First-principles data

Within BEEF-vdW on rev-vdW-DF2 geometries, an ordered monolayer of the silanetriol C11H27NO3Si (O-H* + R-Si(OH)3 → O-Si(OH)2R* + H2O, R = 11-aminoundecyl) on α-cristobalite SiO2(101) with 4.9 single silanols per nm² (remark: this kind of calculation missed its lab check; the silanes aren't cross-linked) is found to have a packing density with the lowest energy per molecule (out of 2.45 and 4.9) of 2.45 molecules/nm².
The band of the Si-Cl stretch of Cl bonded to Si (mixed with the motion of the slab's own bonds; one mode per cell) at the reacting site after the step MoO2Cl2 → MoO2Cl* + Cl* on unpassivated Si(100) reconstructed into asymmetric dimers with p(2×2) periodicity (simulation cell of 1.2 nm²) was studied in r2SCAN+rVV10 (remark: the product may have lower forms), where its mean length of the stretching bonds equals 2.071 Å and its Cartesian force constant between the bond's two atoms (along the bond) equals 13.9 eV/Å².
An O atom (bonded to 1 In, 1 Ga and 1 Zn; 3.54 Å from the defect) at an O vacancy holding one H (charge +1; as H on metal; the missing O was bonded to 2 In, 1 Ga and 1 Zn; nearest metals Ga at 1.8 Å, Zn at 2.2 Å, In at 2.6 Å, In at 2.8 Å and Ga at 3.3 Å) in amorphous InGaZnO4 cooled from the melt at 270 K/ps was studied in LAK on r2SCAN geometries (remark: such values missed their lab check; a learned potential made the glass), where its quadrupole coupling C_Q of ¹⁷O equals 4.84 MHz.
CuS2 (No. 58) was studied in r²SCAN (remark: not checked against measurements), where its ballistic conductance per area (across the (001) plane) equals 0.584 ×10¹⁵ S/m², its ballistic conductance per area (across the (100) plane) equals 0.711 ×10¹⁵ S/m², its ballistic conductance per area (across the (010) plane) equals 0.492 ×10¹⁵ S/m², its ballistic conductance per area (across the (110) plane) equals 0.664 ×10¹⁵ S/m², its ballistic conductance per area (across the (101) plane) equals 0.614 ×10¹⁵ S/m² and its ballistic conductance per area (across the (011) plane) equals 0.583 ×10¹⁵ S/m².
Within RPBE//rev-vdW-DF2, RhSi (102) (No. 62) (outer planes as cut: Si/Rh/Si/Rh at depths of 0.0/0.1/0.4/0.9 Å, axes: 5.6 × 3.1 × 6.4 Å) (remark: not checked against measurements) is found to have a work function of 4.67 eV.
Within r²SCAN, Pd on Hf's site in monoclinic HfO2 (P21/c) (net spin 0 μB at charge 0 and 1 μB at charge -1) is found to have a mass-weighted displacement ΔQ between the charge states (0/-1) of 2.07 amu^½ Å and a largest displacement of an atom between the charge states (0/-1) of 0.22 Å.
Within r²SCAN, an O atom (bonded to 3 In; 3.00 Å from the defect) at an O vacancy holding one H (charge +1; as H on metal; the missing O was bonded to 3 In; nearest metals In at 2.0 Å, In at 2.2 Å, In at 2.5 Å, In at 3.2 Å and In at 3.7 Å) in amorphous In2O3 (remark: such values missed their lab check; a learned potential made the glass) is found to have a quadrupole coupling C_Q of ¹⁷O of 4.88 MHz and a field-gradient asymmetry η of 0.39.
the homogeneous gas reaction in which WF6 and SiH2Cl2 swap ligands to yield WHF5 and SiHCl2F was studied in PW6B95-D3(BJ)//ωB97X-D3(BJ) (remark: not checked against measurements), where its reaction enthalpy at 298 K equals 28.0 kJ/mol.
Within LAK on r2SCAN geometries, a Zn atom (bonded to 4 O; 2.88 Å from the defect) at an O vacancy holding one H (charge -1; as H on metal; the missing O was bonded to 1 In, 1 Ga and 1 Zn; nearest metals Ga at 1.6 Å, In at 2.2 Å, Zn at 2.9 Å, In at 3.3 Å and In at 3.5 Å) in In-Ga-Zn oxide (amorphous, 5:1:6 metal atomic ratio) (remark: such values missed their lab check; a learned potential made the glass; it may ionize in a larger cell; metals trap two of the electrons, and in HSE06 such forms are almost never as stable as charge +1) is found to have a quadrupole coupling C_Q of ⁶⁷Zn of 42.5 MHz.
Within r2SCAN-D4/SMD//B3LYP-D4, Sn-O bond scission by aqueous HF2⁻ in Sn(OH)3-OSi(OH)3 (a model cluster for Sn silicate) (3 additional explicit waters, etchant concentration 1 mol/L, via initial coordination of the entering group to the metal) (remark: this method missed its lab check; includes the metal's uptake of water; the metal may hold too few waters; forms with a further bridge, which can be much lower, were left out) is found to have a Gibbs energy of the reactant complex relative to the separated reactants (25 °C) of -68.0 kJ/mol, a Gibbs energy of the first transition state relative to the separated reactants (Sn-F forms, 25 °C) of -31.3 kJ/mol, a Gibbs energy of the first intermediate relative to the separated reactants (with the bond whole and a new group other than water on the metal, 25 °C) of -95.1 kJ/mol, a Gibbs energy of the second transition state relative to the separated reactants (Sn-F forms, 25 °C) of -45.1 kJ/mol, a Gibbs energy of the second intermediate relative to the separated reactants (with the bond whole and a new group other than water on the metal, 25 °C) of -110.7 kJ/mol and a Gibbs energy of the third transition state relative to the separated reactants (2 H transfers, 25 °C) of -90.9 kJ/mol.
the gas-phase reaction SiH3(NSi2H6) → SiH2 + disilazane (NSi2H6: disilylamido) was studied in transition-state theory on ωB97M-V//PBE0-D3(BJ) (remark: not checked against measurements), where its log10 of the high-pressure rate constant in s⁻¹ (200 °C) equals -19.5, its log10 of the high-pressure rate constant in s⁻¹ (300 °C) equals -13.7 and its log10 of the high-pressure rate constant in s⁻¹ (400 °C) equals -9.6.
Within r²SCAN, hcp Ru (10-13)[1-210] symmetric tilt grain boundary containing Al (one solute per 0.67 nm² of boundary area) (remark: only its sign was checked against measurements; the host has moments that may be an artifact) is found to have a Rice-Wang change in the work of separation per solute atom (negative if embrittling) (solute at its most stable site on either fracture surface) of -0.74 eV and a change in the work of separation per area (solute at its most stable site on either fracture surface) of -0.18 J/m².
Within ωB97X-D3(BJ), gaseous Fe(CO)3(NCMe)⁻ (doublet, anion of: (acetonitrile)tricarbonyliron) is found to have a highest Hirshfeld spin population on one carbonyl ligand of -0.01 and a Hirshfeld spin population on the acetonitrile ligand of 0.05.
the reaction TiBr4* + Si* → TiBr3* + SiBr* on Si-terminated C54-TiSi2(111) precovered with 8.8 Si per nm² (A = 1.36 nm²) was studied in harmonic transition-state theory on rev-vdW-DF2 (remark: this method missed its lab check on clean surfaces' barriers; may be too fast, as any rise to the separated fragments isn't counted), where its log10 of the forward rate constant in s⁻¹ (200 °C, per site at unit coverages) equals 5.4, its log10 of the forward rate constant in s⁻¹ (300 °C, per site at unit coverages) equals 6.6 and its log10 of the forward rate constant in s⁻¹ (400 °C, per site at unit coverages) equals 7.5.
Within r²SCAN, Sc at the Σ9 (114)[1-10] symmetric tilt grain boundary in bcc Mo (substituting for Mo 2.9 Å from the boundary plane, one solute atom per 0.84 nm²) (remark: this method missed its lab check) is found to have a segregation energy from a substitutional site in bulk Mo (negative if bound) of 0.00 eV.
A surface Ge atom (bonded to Cl and 3 Ge; 2.0 Å below the surface's top heavy atom; one of 8 alike) of 2×1-reconstructed Ge(100) slab with both atoms of every dimer singly Cl-terminated was studied in PBEsol ΔSCF on r2SCAN+rVV10 geometries (remark: a 3p hole stands in for the 3d one), where its core-level Ge 3d5/2 binding energy (from the vacuum level, calibrated to one measured line) equals 35.68 eV and its core-level Ge 3d5/2 binding-energy shift (relative to the substrate's own line) equals 0.48 eV.
An O atom (neighbours Ga at 1.85 Å (which has 4 O), Zn at 1.91 Å (4 O), Zn at 1.98 Å (3 O); 2.44 Å from the defect) at an O vacancy (charge 0; the missing O was bonded to 1 Ga and 3 Zn; nearest metals Zn at 1.3 Å, Zn at 1.6 Å, Zn at 1.8 Å, Ga at 2.3 Å and Zn at 3.3 Å) in amorphous Ga-Zn-O with Ga:Zn = 1:5 was studied in r²SCAN (remark: such values missed their lab check; a learned potential made the glass), where its quadrupole coupling C_Q of ¹⁷O equals 3.62 MHz and its field-gradient asymmetry η equals 0.28.
Within rev-vdW-DF2, interstitial silicon just below the aluminum-terminated (110) surface of Al3Ta (1.4 × 10¹⁴ Si atoms/cm², most stable position in the 2.15–5 Å depth range) (remark: metastable, as a structure with a displaced host atom lies over 1 eV lower) is found to have a vibrational frequency of Si in the fixed host (lowest of three modes) of 339 cm⁻¹, a vibrational frequency of Si in the fixed host (middle of three modes) of 360 cm⁻¹ and a vibrational frequency of Si in the fixed host (highest of three modes) of 391 cm⁻¹.
Within scalar-relativistic r2SCAN, a two-atom system of uncharged He and Ca in free space (lowest state identified, negative values mean the calcium end is negative) is found to have a dipole moment (0.05 Å apart) of 0.76 D, a dipole moment (0.07 Å apart) of 1.14 D, a dipole moment (0.1 Å apart) of 1.33 D, a dipole moment (0.125 Å apart) of 0.93 D, a dipole moment (0.15 Å apart) of 0.83 D and a dipole moment (0.2 Å apart) of 0.60 D.
Within r²SCAN, an O atom (bonded to 3 Ga; 2.65 Å from the defect) (the 2nd highest in coupling of 3 such) at an O vacancy holding two H (charge +2; as one H on metal and a hydroxyl; the missing O was bonded to 3 Ga; nearest metals Ga at 1.8 Å, Ga at 1.9 Å, Ga at 2.4 Å, Ga at 3.1 Å and Ga at 3.5 Å) in am-Ga2O3 (remark: such values missed their lab check; a learned potential made the glass) is found to have a quadrupole coupling C_Q of ¹⁷O of 4.73 MHz and a field-gradient asymmetry η of 0.61.
A Zn atom (bonded to 4 O at 1.90 to 2.31 Å) in In-Ga-Zn oxide (amorphous, 1:3:2 metal atomic ratio) (pristine structure from quench run 3) was studied in r2SCAN with semicore states (remark: such values missed their lab check; a learned potential made the glass), where its quadrupole coupling C_Q of ⁶⁷Zn equals 51.8 MHz.
Within RPBE on rescaled rev-vdW-DF2 geometries, Ga in place of one Pt atom 2.3 Å below the Pt(111) surface (remark: the same calculation in rev-vdW-DF2 missed its lab check on pure metals) is found to have a substitution energy (Ga taken from gaseous GaH3 minus 3/2 H2, Pt returned to solid Pt) of -2.99 eV and a segregation energy (from the like site 4.6 Å deep, negative if this site is favored) of -0.12 eV.
Within r²SCAN, an O atom (bonded to 3 Ga; 2.60 Å from the defect) at an O vacancy (charge +2; the missing O was bonded to 1 In and 2 Ga; nearest metals Ga at 1.8 Å, Ga at 2.2 Å, In at 2.7 Å, Ga at 3.5 Å and Ga at 3.5 Å) in amorphous In-Ga-O with In:Ga = 1:2 (remark: such values missed their lab check; a learned potential made the glass; includes a lasting rearrangement of the glass) is found to have a quadrupole coupling C_Q of ¹⁷O of 6.31 MHz and a field-gradient asymmetry η of 0.66.
Within GGA-PBEsol, substitutional Co on the Al site at the 1/2⟨110⟩ edge dislocation in Al (No. 225) (Burgers vector b = 1/2⟨110⟩, ξ = ⟨112⟩, glide on (111), linear defect density of 1 per 9.8 Å) is found to have a distance from Co to its nearest atom (at the core) of 2.54 Å, a Löwdin charge of Co (at the core) of 0.49 e, a distance of its best site from the core's centre of 3.5 Å and an excess Voronoi volume of its best site in the clean core of -2.0 %.